Calculated properties

Q: What does SOGGA give for LaAuAl3 (I4mm)?
A: The volume is 20 Å³ per atom.